Crystal & Space group & Method & Transverse acoustic velocity vT in polycrystalline form [km/s] & Debye temperature derived from elastic moduli [K] \\
\hline
SnSi2 & C2/m & PBEsol & 3.330 & 379.9 \\